Computed values

formula  symmetry  functional  remark  theoretical surface electronic gap from a semilocal exchange-correlation functional [eV]
β-Al2TiO5  Cmcm  a search for surface states (r²SCAN)  -  3.49
SrUO4  R-3m  a search for surface states (r²SCAN)  -  2.23
stannite Cu2HgSiTe4  I-42m  a search for surface states (r²SCAN+rVV10)  may differ on a face or cut of like energy; a narrow gap among heavy atoms, without spin-orbit coupling  0.30
chalcopyrite CuAlSe2  I-42d  a search for surface states (r²SCAN)  may differ on a face or cut of like energy  1.47
Zn8Te7Se  P-42m  a search for surface states (r²SCAN+rVV10)  may differ on a face or cut of like energy  1.73
Sr2CaTeO6  P2_1/c  a search for surface states (r²SCAN)  may differ on a face or cut of like energy  2.09
AgTa2Te4  Pm  a search for surface states (r²SCAN, from the crystal's gap and with no slab)  with no slab calculated  0.00
AgCd2InSe4  I-42m  a search for surface states (r²SCAN)  may differ on a face or cut of like energy  0.68